{"formula": "ZrRhAs", "sg": "Pnma", "case": "(010) surface, 5.9 Å film", "xc": "r2SCAN+D3(BJ)+SOC", "WF [eV]": 4.2}
{"formula": "BaSr2Cu", "sg": "#166", "case": "(11-20) surface, 4.3 Å thick film", "xc": "DFT-r2SCAN", "WF [eV]": 2.5}
{"formula": "AgCu4", "sg": "#12", "case": "(001) surface, 8.2 Å thick film", "xc": "DFT-PBEsol", "WF [eV]": 4.5}
{"formula": "YAuIn", "sg": "#189", "case": "(10-10) surface, 6.6 Å thick film", "xc": "MVS", "WF [eV]": 3.5}
{"formula": "Sr2ScZrO6", "sg": "#14", "case": "(010) surface, 5.8 Å thick film", "xc": "HISS", "WF [eV]": 6.9}
{"formula": "SrLa5In6", "sg": "#71", "case": "(001) surface, 8.3 Å thick film", "xc": "N12", "WF [eV]": 2.9}
{"formula": "YCuP", "case": "thin (11-20)-oriented layer, slab thickness of about 8 Å, indexed in the ordered cell, Cu atoms nearest the surface replaced with Au", "xc": "rev-vdW-DF2", "WF [eV]": 4.7}
{"formula": "NaBa2RuO6", "case": "thin (110)-oriented layer, thickness: approx. 12 Å", "xc": "DFT-r2SCAN", "WF [eV]": 4.7}
{"formula": "Pd3Au4Cu", "sg": "#12", "case": "(010) surface, 4.0 Å thick film", "xc": "DFT-PBEsol", "WF [eV]": 5.5}
{"formula": "V2Mn3CoSi2", "sg": "#160", "case": "(11-20) surface, 5.9 Å thick film", "xc": "DFT-PBEsol", "remark": "doubtful", "WF [eV]": 4.8}
{"formula": "WPd3", "case": "thin (100)-oriented layer, ~9 Å thick ({0001} of the parent hexagonal lattice), outermost Pd replaced by Ni", "xc": "DFT-PBEsol", "WF [eV]": 5.1}
{"formula": "Ag4In5", "sg": "#12", "case": "(100) surface, 5.0 Å thick film", "xc": "DFT-PBEsol", "WF [eV]": 4.1}
{"formula": "SrLaAgIn", "sg": "#216", "case": "(110) surface, 8.2 Å thick film", "xc": "DFT-r2SCAN", "WF [eV]": 3.1}
{"formula": "Ag3In", "sg": "I4/mmm", "case": "(100) surface, 6.2 Å film", "xc": "v2-sregTM", "WF [eV]": 4.2}
{"formula": "CaInAs", "sg": "P4/nmm", "case": "(100) surface, 12.5 Å film", "xc": "HSE12", "remark": "doubtful", "WF [eV]": 3.9}
{"formula": "Pu2Pt", "sg": "Pnma", "case": "(001) surface, 9.2 Å film", "xc": "DFT (LDA)", "WF [eV]": 3.3}
{"formula": "AuSn3Sb", "sg": "P21/c", "case": "(100) surface, 9.6 Å film", "xc": "MS-B86bl", "WF [eV]": 4.2}
{"formula": "SrPd4Si4", "sg": "I4/m", "case": "(101) surface, 8.0 Å film", "xc": "DFT-PBEsol", "WF [eV]": 4.5}
{"formula": "Ir3PtAl4", "sg": "P4/mmm", "case": "(110) surface, 10.3 Å film", "xc": "DFT-PBEsol", "WF [eV]": 5.1}
{"formula": "CaMg4La5", "sg": "#123", "case": "(110) surface, 11.1 Å thick film", "xc": "r2SCAN+SOC", "WF [eV]": 3.0}
{"formula": "Nb3V5", "sg": "#65", "case": "(100) surface, 7.8 Å thick film", "xc": "optPBE-vdW", "WF [eV]": 3.9}
{"formula": "RuCu", "case": "thin (11-20)-oriented layer, thickness: approx. 8 Å", "xc": "BEEF-vdW", "WF [eV]": 4.7}
{"formula": "Zr2Ni2In", "sg": "#65", "case": "(100) surface, 7.8 Å thick film", "xc": "DFT-PBEsol", "WF [eV]": 4.0}
{"formula": "Pd2CuAl3", "sg": "#123", "case": "(101) surface, 8.6 Å thick film", "xc": "DFT-HSE06", "remark": "doubtful", "WF [eV]": 4.4}